Simulation summary

r²SCAN predicts that calcium incorporated on the copper sublattice in Cu<sub>2</sub>ZnI<sub>4</sub> (space group I-42m, No. 121) (substitution level 1/10) has an a-axis lattice constant of 6.110 angstrom, a lattice parameter c of 12.23 angstrom, a mean distance between the dopant and its 4 nearest neighbours of 2.992 angstrom and an atomic volume change ΔΩ/Ω<sub>0</sub> of 3.929 %. HSE predicts that LaFeF<sub>6</sub> (space group Fm-3m, No. 225) has an a-axis lattice constant of 8.533 angstrom, a D<sub>calc</sub> of 3.301 g/cm^3, a ⟨d<sub>NN</sub>⟩ of 1.985 angstrom and a separation of the closest pair of atoms of 1.936 angstrom. r²SCAN gives phosphorus incorporated on the arsenic sublattice in ordered In<sub>0.6</sub>Al<sub>0.4</sub>As<sub>0.2</sub>Sb<sub>0.8</sub> (space group I-4m2, No. 119) (substitution level 1/5) an a-axis lattice constant of 4.444 angstrom, a lattice parameter c of 31.52 angstrom, a mean distance between the dopant and its 4 nearest neighbours of 2.494 angstrom and an atomic volume change ΔΩ/Ω<sub>0</sub> of -0.426 %. r²SCAN gives lead incorporated on the indium sublattice (6-fold site) in Pd<sub>2</sub>In<sub>3</sub> (space group P-3m1, No. 164) (Pb doping level: 3.7%) (remark: doubtful: the k-mesh, or the interpolation on it, may be too coarse) an a-axis lattice constant of 4.582 angstrom and a lattice parameter c of 5.530 angstrom. r²SCAN predicts that Sc6BSe5 (space group C2/m) has an a-axis lattice constant of 6.623 angstrom, a lattice parameter b of 11.44 angstrom and a lattice parameter c of 6.602 angstrom. r²SCAN predicts that Pb substituting for Al (site 3 of 3) in NbRu6Al5 (space group C2/m) (1 in 10) has an a-axis lattice constant of 7.459 angstrom, a lattice parameter b of 12.88 angstrom, a lattice parameter c of 4.309 angstrom, a mean distance between the dopant and its 8 nearest neighbours of 2.701 angstrom and an atomic volume change ΔΩ/Ω<sub>0</sub> of 2.745 %. r²SCAN gives bismuth incorporated on the selenium sublattice in ordered Mg<sub>0.25</sub>Hg<sub>0.25</sub>Zn<sub>0.5</sub>Se (space group I-42m, No. 121) (substitution level 1/16) an a-axis lattice constant of 5.812 angstrom, a lattice parameter c of 12.13 angstrom, a mean distance between the dopant and its 4 nearest neighbours of 2.737 angstrom and an atomic volume change ΔΩ/Ω<sub>0</sub> of 1.826 %. GGA-PBEsol predicts that CoPdNi<sub>2</sub> (space group P-6m2, No. 187) has an a-axis lattice constant of 2.566 angstrom, a lattice parameter c of 8.173 angstrom, a D<sub>calc</sub> of 10.07 g/cm^3, a ⟨d<sub>NN</sub>⟩ of 2.452 angstrom and a separation of the closest pair of atoms of 2.415 angstrom. r²SCAN predicts that zinc incorporated on the aluminum sublattice (site 2 of 2) in KAlS<sub>2</sub> (space group C2, No. 5) (substitution level 1/8) has an a-axis lattice constant of 11.96 angstrom, a lattice parameter b of 7.103 angstrom, a lattice parameter c of 5.827 angstrom, a mean distance between the dopant and its 4 nearest neighbours of 2.311 angstrom and an atomic volume change ΔΩ/Ω<sub>0</sub> of -0.274 %. r²SCAN predicts that silicon incorporated on the palladium sublattice (site 1 of 2) in alpha-NbPd<sub>3</sub> (Si doping level: 16.7%) has an a-axis lattice constant of 3.874 angstrom, a lattice parameter c of 8.074 angstrom, a mean distance between the dopant and its 12 nearest neighbours of 2.778 angstrom and an atomic volume change ΔΩ/Ω<sub>0</sub> of -0.786 %. HSE gives Sn substituting for Si (site 4 of 4) in 8H-SiC (space group P63mc) (3.12% Sn) an a-axis lattice constant of 3.089 angstrom, a lattice parameter c of 20.20 angstrom, a mean distance between the dopant and its 4 nearest neighbours of 2.067 angstrom and an atomic volume change ΔΩ/Ω<sub>0</sub> of 1.489 %. HSE gives antimony incorporated on the selenium sublattice in Rb<sub>2</sub>CdSe<sub>2</sub>O<sub>6</sub> (space group R-3m, No. 166) (substitution level 1/6) an a-axis lattice constant of 5.848 angstrom, a lattice parameter c of 19.87 angstrom, a mean distance between the dopant and its 3 nearest neighbours of 1.878 angstrom and an atomic volume change ΔΩ/Ω<sub>0</sub> of 2.113 %. r²SCAN predicts that ordered Cd<sub>0.25</sub>Hg<sub>0.75</sub>Se (space group Pmn2<sub>1</sub>, No. 31) has an a-axis lattice constant of 8.726 angstrom, a lattice parameter b of 7.555 angstrom and a lattice parameter c of 7.139 angstrom. r²SCAN gives Si substituting for Ge in Fe6AlGe (space group P4/mmm) (1 in 4) an a-axis lattice constant of 3.638 angstrom, a lattice parameter c of 7.292 angstrom, a mean distance between the dopant and its 12 nearest neighbours of 2.551 angstrom and an atomic volume change ΔΩ/Ω<sub>0</sub> of -0.729 %. GGA-PBEsol predicts that a (10-10) film of Y3Rh2Au3 (about 12 Å thick (on the ordered crystal's own axes)) has an a-axis lattice constant of 3.656 angstrom, a lattice parameter b of 7.122 angstrom, a ⟨d<sub>NN</sub>⟩ of 2.773 angstrom and a vertical distance between the top and bottom atoms of 10.71 angstrom. r²SCAN gives Ta<sub>3</sub>Ag<sub>2</sub> (space group Fmmm, No. 69) an a-axis lattice constant of 4.755 angstrom, a lattice parameter b of 4.756 angstrom, a lattice parameter c of 15.51 angstrom, a D<sub>calc</sub> of 14.37 g/cm^3, a ⟨d<sub>NN</sub>⟩ of 2.809 angstrom and an average distance d<sub>avg</sub> from Ag to the 14 nearest atoms of 3.030 angstrom. r²SCAN predicts that In<sub>2</sub>GaSb<sub>3</sub> (space group P-4m2, No. 115) has an a-axis lattice constant of 4.532 angstrom, a lattice parameter c of 19.31 angstrom, a D<sub>calc</sub> of 5.565 g/cm^3, a ⟨d<sub>NN</sub>⟩ of 2.759 angstrom and an average distance d<sub>avg</sub> from Sb to the 4 nearest atoms of 2.781 angstrom. r²SCAN gives RaAg<sub>2</sub>SiSe<sub>4</sub> (space group I222, No. 23) an a-axis lattice constant of 6.946 angstrom, a lattice parameter b of 7.450 angstrom, a lattice parameter c of 8.494 angstrom, a D<sub>calc</sub> of 5.937 g/cm^3, a ⟨d<sub>NN</sub>⟩ of 2.506 angstrom and a separation of the closest pair of atoms of 2.285 angstrom. GGA-PBEsol gives LiBa<sub>2</sub>Fe<sub>2</sub>N<sub>3</sub> (space group C2/c, No. 15) an a-axis lattice constant of 6.738 angstrom, a lattice parameter b of 11.59 angstrom and a lattice parameter c of 6.599 angstrom. rev-vdW-DF2 predicts that BiAsSe<sub>2</sub>S (space group C2/m, No. 12) has an a-axis lattice constant of 6.812 angstrom, a lattice parameter b of 3.932 angstrom, a lattice parameter c of 18.76 angstrom, a D<sub>calc</sub> of 6.309 g/cm^3, a ⟨d<sub>NN</sub>⟩ of 2.755 angstrom and an average distance d<sub>avg</sub> from S to the 6 nearest atoms of 2.863 angstrom. r²SCAN predicts that D022 NbAl<sub>3</sub> (space group I4/mmm, No. 139) has an a-axis lattice constant of 3.830 angstrom, a lattice parameter c of 8.569 angstrom, a D<sub>calc</sub> of 4.593 g/cm^3, a ⟨d<sub>NN</sub>⟩ of 2.708 angstrom and a separation of the closest pair of atoms of 2.708 angstrom. In the lab, it shows a = 3.845, c = 8.601 Å (D0_22). In the lab, NbAl3 (tetragonal, I4/mmm) shows a density of 4.46 g/cm³ (theoretical density). r²SCAN predicts that Ni<sub>3</sub>Ga<sub>2</sub>Al (space group P-3m1, No. 164) has an a-axis lattice constant of 4.057 angstrom and a lattice parameter c of 4.985 angstrom. r²SCAN predicts that Ag substituting for Ca in CaLu2O4 (space group Cmcm) (1 in 4) has an a-axis lattice constant of 3.229 angstrom, a lattice parameter b of 10.72 angstrom, a lattice parameter c of 10.77 angstrom, a mean distance between the dopant and its 6 nearest neighbours of 2.480 angstrom and an atomic volume change ΔΩ/Ω<sub>0</sub> of -0.020 %. GGA-PBEsol gives LiPrGe (space group P-62m, No. 189) an a-axis lattice constant of 7.105 angstrom, a lattice parameter c of 4.370 angstrom, a D<sub>calc</sub> of 5.749 g/cm^3, a ⟨d<sub>NN</sub>⟩ of 2.849 angstrom and a separation of the closest pair of atoms of 2.738 angstrom. As measured, it has a = 7.316, c = 4.373 Å (modified Fe2P type).